Simulation summary

Cs3Sc7Zr3S15 (Cm), (010) surface
functional: r2SCAN
VBM depth below vacuum: 3.8 eV

rhombohedral intermetallic SrThBi2 (R-3m)
functional: r²SCAN+rVV10
mass density: 8.38 g/cm³
ΔE vs. competing phases: -53 meV per atom
cohesive energy per atom: 4.36 eV per atom

monoclinic La17GdCu6O36 (lanthanum gadolinium copper oxide) (C2/m)
functional: r²SCAN+U
mass density: 6.51 g/cm³
ΔE vs. competing phases: 14 meV per atom

(01-12)-oriented rhombohedral intermetallic Co3Al4 surface (R-3m)
functional: r2SCAN
specific surface energy: 2.1 J m-2

Ge2V2O7 (C2/c), (10-1) surface
functional: r²SCAN+U
specific surface energy: 0.8 J m-2

(01-11)-oriented trigonal TaWTcC2N surface (P3m1)
functional: r2SCAN
specific surface energy: 3.0 J m-2

tetragonal intermetallic Ta2Ru (P4/mmm)
functional: r2SCAN
formation enthalpy: -0.3 eV per atom

rhombohedral LuZrN2 (lutetium zirconium nitride) (R-3m)
functional: r2SCAN
volume: 13 A^3/atom